Crystal  Space group  Method  TDDFT principal electron energy-loss peak position [eV]
LiAlSiS4  Pc  time-dependent r2SCAN  18.8
Mn1 Na2 S4 Ti1  P2/m, No. 10  time-dependent r2SCAN  19.2